First-principles data

| crystal | space group | case | theory | remark | result |
|---|---|---|---|---|---|
| In2 Rb1 Se4 Tl1 | P4/nbm | temperature: 300 | r2SCAN+rVV10 | - | maximum directional lattice thermal conductivity at room temperature from the Boltzmann transport equation with r2SCAN 1.13 W m-1 K-1; isotopically pure average lattice thermal conductivity at room temperature (r2SCAN, BTE) 0.63 W m-1 K-1; four-phonon scattering fraction for heat-carrying modes at room temperature from the Boltzmann transport equation with r2SCAN 24.0 %; Λ at κ_cum/κL = 0.5 (r2SCAN phonon BTE, 300 K) 3.3 nm; r2SCAN phonon thermal conductivity in the a direction at room temperature from Boltzmann transport theory 0.37 W m-1 K-1; κ_lat,b (300 K, BTE, r2SCAN) 0.37 W m-1 K-1 |
| Co1 S4 Zn3 | I-42m | temperature: 300 | DFT (r2SCAN) | without scattering by spins | maximum directional lattice thermal conductivity at room temperature from the Boltzmann transport equation with r2SCAN 36.25 W m-1 K-1; isotopically pure average lattice thermal conductivity at room temperature (r2SCAN, BTE) 39.14 W m-1 K-1; r2SCAN phonon thermal conductivity in the a direction at room temperature from Boltzmann transport theory 36.25 W m-1 K-1; κ_lat,b (300 K, BTE, r2SCAN) 36.25 W m-1 K-1; c-axis lattice thermal conductivity at room temperature from the Boltzmann transport equation with r2SCAN 34.95 W m-1 K-1 |
| Be1 Pt4 S5 | P4_2/m | - | DFT (r2SCAN) | - | maximum directional lattice thermal conductivity at room temperature from the Boltzmann transport equation with r2SCAN 22.26 W m-1 K-1 |
| barium nickelate | Pnma | temperature: 300 | DFT (r2SCAN) | - | maximum directional lattice thermal conductivity at room temperature from the Boltzmann transport equation with r2SCAN 40.36 W m-1 K-1; isotopically pure average lattice thermal conductivity at room temperature (r2SCAN, BTE) 16.86 W m-1 K-1; four-phonon scattering fraction for heat-carrying modes at room temperature from the Boltzmann transport equation with r2SCAN 10.7 %; Λ at κ_cum/κL = 0.5 (r2SCAN phonon BTE, 300 K) 20.7 nm; r2SCAN phonon thermal conductivity in the a direction at room temperature from Boltzmann transport theory 40.36 W m-1 K-1; κ_lat,b (300 K, BTE, r2SCAN) 2.97 W m-1 K-1 |
| Mg1 Nd2 O6 Sn1 | P2_1/c | - | DFT (r2SCAN) | - | maximum directional lattice thermal conductivity at room temperature from the Boltzmann transport equation with r2SCAN 5.43 W m-1 K-1 |
| wurtzite silicon carbide | - | - | DFT (r2SCAN) | - | maximum directional lattice thermal conductivity at room temperature from the Boltzmann transport equation with r2SCAN 501.56 W m-1 K-1 |
| As1 Ga3 S3 | Cm | - | r2SCAN+rVV10 | - | maximum directional lattice thermal conductivity at room temperature from the Boltzmann transport equation with r2SCAN 17.68 W m-1 K-1 |
| Ir1 P1 Te1 | Pbca | - | DFT (r2SCAN) | - | maximum directional lattice thermal conductivity at room temperature from the Boltzmann transport equation with r2SCAN 29.70 W m-1 K-1; κL(isotopically pure)/κL(natural) − 1 (r2SCAN, 300 K) 7.6 % |
| B2 Mo3 S9 | P-62m | temperature: 300 | r2SCAN+rVV10 | - | maximum directional lattice thermal conductivity at room temperature from the Boltzmann transport equation with r2SCAN 44.26 W m-1 K-1; isotopically pure average lattice thermal conductivity at room temperature (r2SCAN, BTE) 33.03 W m-1 K-1; four-phonon scattering fraction for heat-carrying modes at room temperature from the Boltzmann transport equation with r2SCAN 9.2 %; Λ at κ_cum/κL = 0.5 (r2SCAN phonon BTE, 300 K) 83.2 nm; r2SCAN phonon thermal conductivity in the a direction at room temperature from Boltzmann transport theory 44.26 W m-1 K-1; κ_lat,b (300 K, BTE, r2SCAN) 44.26 W m-1 K-1 |
| Al3 Ga2 La2 O12 Y1 | I4_1/acd | temperature: 300 | DFT (r2SCAN) | - | maximum directional lattice thermal conductivity at room temperature from the Boltzmann transport equation with r2SCAN 7.51 W m-1 K-1; isotopically pure average lattice thermal conductivity at room temperature (r2SCAN, BTE) 6.91 W m-1 K-1; four-phonon scattering fraction for heat-carrying modes at room temperature from the Boltzmann transport equation with r2SCAN 3.6 %; Λ at κ_cum/κL = 0.5 (r2SCAN phonon BTE, 300 K) 164.7 nm; r2SCAN phonon thermal conductivity in the a direction at room temperature from Boltzmann transport theory 6.61 W m-1 K-1; κ_lat,b (300 K, BTE, r2SCAN) 6.61 W m-1 K-1 |
| O4 Sb1 Sc1 | Cmmm | temperature: 300 | DFT (r2SCAN) | - | maximum directional lattice thermal conductivity at room temperature from the Boltzmann transport equation with r2SCAN 52.42 W m-1 K-1; isotopically pure average lattice thermal conductivity at room temperature (r2SCAN, BTE) 34.58 W m-1 K-1; four-phonon scattering fraction for heat-carrying modes at room temperature from the Boltzmann transport equation with r2SCAN 3.7 %; Λ at κ_cum/κL = 0.5 (r2SCAN phonon BTE, 300 K) 66.0 nm; r2SCAN phonon thermal conductivity in the a direction at room temperature from Boltzmann transport theory 20.11 W m-1 K-1; κ_lat,b (300 K, BTE, r2SCAN) 30.62 W m-1 K-1 |
| yttrium fluoride | P-3c1 | - | DFT (r2SCAN) | - | maximum directional lattice thermal conductivity at room temperature from the Boltzmann transport equation with r2SCAN 2.03 W m-1 K-1 |
| RbTaN2 | Pna21 | temperature: 300 | DFT (r2SCAN) | - | maximum directional lattice thermal conductivity at room temperature from the Boltzmann transport equation with r2SCAN 1.96 W m-1 K-1; isotopically pure average lattice thermal conductivity at room temperature (r2SCAN, BTE) 1.62 W m-1 K-1; four-phonon scattering fraction for heat-carrying modes at room temperature from the Boltzmann transport equation with r2SCAN 22.9 %; Λ at κ_cum/κL = 0.5 (r2SCAN phonon BTE, 300 K) 3.9 nm; r2SCAN phonon thermal conductivity in the a direction at room temperature from Boltzmann transport theory 1.32 W m-1 K-1; κ_lat,b (300 K, BTE, r2SCAN) 1.96 W m-1 K-1 |
| CuCdBeGaTe4 | I-4 | temperature: 300 | r2SCAN+rVV10 | - | maximum directional lattice thermal conductivity at room temperature from the Boltzmann transport equation with r2SCAN 7.72 W m-1 K-1; isotopically pure average lattice thermal conductivity at room temperature (r2SCAN, BTE) 7.52 W m-1 K-1; four-phonon scattering fraction for heat-carrying modes at room temperature from the Boltzmann transport equation with r2SCAN 16.5 %; Λ at κ_cum/κL = 0.5 (r2SCAN phonon BTE, 300 K) 184.6 nm; r2SCAN phonon thermal conductivity in the a direction at room temperature from Boltzmann transport theory 7.72 W m-1 K-1; κ_lat,b (300 K, BTE, r2SCAN) 7.72 W m-1 K-1 |
| delafossite LuAgO2 | - | temperature: 300 | DFT (r2SCAN) | - | maximum directional lattice thermal conductivity at room temperature from the Boltzmann transport equation with r2SCAN 13.56 W m-1 K-1; isotopically pure average lattice thermal conductivity at room temperature (r2SCAN, BTE) 12.20 W m-1 K-1; four-phonon scattering fraction for heat-carrying modes at room temperature from the Boltzmann transport equation with r2SCAN 28.1 %; Λ at κ_cum/κL = 0.5 (r2SCAN phonon BTE, 300 K) 46.4 nm; r2SCAN phonon thermal conductivity in the a direction at room temperature from Boltzmann transport theory 11.44 W m-1 K-1; κ_lat,b (300 K, BTE, r2SCAN) 11.44 W m-1 K-1 |
| Lu2 O4 | C2/m | - | DFT (r2SCAN) | - | maximum directional lattice thermal conductivity at room temperature from the Boltzmann transport equation with r2SCAN 22.57 W m-1 K-1 |